Calculated properties

* YBiV2O8 (I-4m2), -3% biaxial strain in the (110) plane: PBEsol energy relative to the unstrained cell 13.48 meV/atom, mean in-plane stress, positive in tension -5.233 GPa
* B2 AlPd (Pm-3m), +1.6% uniaxial strain along [110]: revPBE volume 14.9 Å³ per atom
* As1 Ga1 In1 N1 (P3m1, no. 156): PET-MAD-S 1.6+D3(BJ) (machine-learned potential) elastic constant C44 35.64 GPa, Poisson's ratio (Hill average) 0.312, longitudinal speed of sound in a polycrystal 4.915 km/s, transverse speed of sound in a polycrystal 2.569 km/s, elastic Debye temperature 322.6 K
* β-quartz SiO2, +1.5% biaxial strain parallel to (10-10), zero out-of-plane strain: PBE electron effective mass 0.52 electron masses; vs measured: SiO2 (amorphous): electron mass 0.5 m_e (film, tunnelling effective mass, thermally grown thin oxide, Fowler-Nordheim tunnelling)